First-principles data

1. SiGeN2O (P21), (100) facet, 14.3 Å film: LDA mean nearest-neighbor separation 1.675 Å, slab thickness d between the centres of the outermost atoms 12.75 Å, shortest interatomic distance 1.593 Å
2. phosphorus triiodide (R-3): PBE+D3(BJ) (remark: doubtful) Poisson's ratio (Hill) 0.099
3. Ta2AsP (Imm2), (010) surface, 8.5 Å film: PBEsol specific surface energy 2.89 J m⁻²
4. Au2Al, slab cut parallel to the (001) plane, about 9 Å thick: PBEsol cell parameter a 3.323 Å, mean nearest-neighbor separation 2.714 Å, thickness d from the bottommost to the topmost atom 7.160 Å
5. scheelite-type hafnium germanate: PBE cell parameter a 4.910 Å, unit-cell parameter c 10.62 Å, density 8.176 g/cc, mean nearest-neighbor separation 1.862 Å, shortest interatomic distance 1.805 Å; vs expt.: a = 4.849 Å (scheelite, X-ray diffraction)
6. W2MoSi6, slab cut parallel to the (100) plane, about 12 Å thick ({112} on the underlying tetragonal axes), with As for the outermost Si: PBEsol electronic DOS in a window of about ±0.2 eV centered on the Fermi energy 0.424 states/eV per atom
7. HfPtGe2 (Pmn21), (100) facet, 7.6 Å film: BLYP (remark: doubtful: it includes the strain energy of another functional's geometry) specific surface energy 0.80 J m⁻²
8. HgZnSSe (Pmm2), selenium-site chlorine, 1 in 8: PBEsol (remark: doubtful) substitutional energy 0.11 eV